Calculated properties

Mg3 S2 Se2 Te2 Zn3 (space group P1) by r²SCAN => energy of formation -1.05 eV per atom
As2 Mg2 O8 Sr1 (space group R-3) by r²SCAN => volume 12.1 Å³ per atom
LuPd2Ag (space group P4/mmm), on the lattice of ScPd2Ag by r2SCAN+D3(BJ)-ATM+SOC => calculated band gap 0.00 eV
Zn5S3SeTe (space group Imm2) by DFT-LDA (remark: doubtful) => hole mass (harmonic mean over directions) 0.458 m_e
MnTe (space group Cmc21) by PBEsol+U => net moment 0.00 μB per atom
Ru3 W1 (space group P4/mmm) by PET-MAD-S 1.6 (machine-learned potential) => energy of formation 0.14 eV per atom
Al1 Cu2 Ni2 (space group I4/mmm) by GGA-PBEsol (remark: without LO-TO splitting) => top optical phonon 334 cm⁻¹
L12 PtNi3 (space group Pm-3m), -2% biaxial strain in the (110) plane by AM05 => density of states within about 0.2 eV of the Fermi level 1.697 states/eV per atom, mean Fermi velocity 2.456 10⁵ m/s, spin polarisation near the Fermi level -58.86 %, largest spin moment on one atom 0.635 μB
F2 Fr1 K1 (space group R-3m), (0001) biaxial strain, ε = -1.2% by r²SCAN => energy relative to the unstrained cell 0.995 meV/atom, mean in-plane stress, positive in tension -0.556 GPa
Ag1 Br2 Cl4 Fr2 Sb1 (space group I4/mmm) by r2SCAN+D4 => static permittivity 11.7
HfTa2V3N6 (space group P-6m2) by optB86b-vdW => energy of formation -1.31 eV per atom
Al2 N1 P1 (space group Pmc21) by HSE => calculated band gap 1.45 eV
Al1 Ga1 In3 Sb5 (space group R3m) by PET-OMAD-S (machine-learned potential) (remark: without LO-TO splitting) => top optical phonon 310 cm⁻¹
Co4 Cu1 Sc5 (space group P4/mmm) by r²SCAN (remark: without LO-TO splitting) => top optical phonon 323 cm⁻¹
Ca1 I4 Li2 (space group C2/m) by GGA-PBEsol => volume 35.2 Å³ per atom
Nb1 Ni1 Pt1 (space group C2/c) by r²SCAN => transverse speed of sound in a polycrystal 2.536 km/s, elastic Debye temperature 348.2 K
Mg1 N1 Zr3 (space group Pmmm), -3.6% biaxial strain parallel to (100), zero out-of-plane strain by HSE (remark: without LO-TO splitting) => top optical phonon 683 cm⁻¹
ZrRuFeSi (space group F-43m) by r²SCAN => hole mass (harmonic mean over directions) 0.283 m_e
Hf2 N1 Zn1 (space group R-3m), (0001) biaxial strain, ε = -2.4% by GGA-PBEsol => volume 14.7 Å³ per atom
Sn2SiC (space group P3m1) by HSE => volume 19.5 Å³ per atom
Hf3Si2 (space group P4/mbm), +1% biaxial strain in the (001) plane by DFT-LDA => density of states within about 0.2 eV of the Fermi level 0.731 states/eV per atom
In2 S1 Si1 (space group I-42d) by MS2 (remark: doubtful: it includes the strain energy of another functional's geometry) => energy of formation -0.13 eV per atom
Na2 Se4 Ta1 Tl1 (space group I-42m) by DFT-LDA => mean electron mass 0.90 electron masses
BaPbGe2O6 (space group Fm-3m) by MACE-MPA-0 (machine-learned potential) => energy of formation -1.83 eV per atom
Ag2 Ga1 Sr1 (space group R-3m), +0.8% uniaxial strain parallel to [1-100] by r²SCAN => lowest optical phonon at the zone centre (negative if imaginary) 42.45 cm⁻¹
Li1 Na1 Rb2 Te2 (space group P-4m2) by HSE => calculated band gap 3.03 eV
Hg1 Mg4 O6 Zn1 (space group C2/m) by MACE-MPA-0 (machine-learned potential) => bulk modulus 138 GPa
Cu1 Ga1 Hg2 S1 Te3 (space group Cm) by HSE => volume 28.9 Å³ per atom
In3 Te4 (space group R-3m) by HSE06+D3(BJ) => calculated band gap 0.00 eV
B1 Hf5 N4 (space group I4/m), external pressure of 3 GPa by vdW-DF3-opt1 => density of states within about 0.2 eV of the Fermi level 0.253 states/eV per atom
Ge2NiCl6 (space group P-3) by rVV10 => bulk modulus 20 GPa
Bi2 Ca1 Cu4 (space group R-3m) by r²SCAN => energy of formation -0.09 eV per atom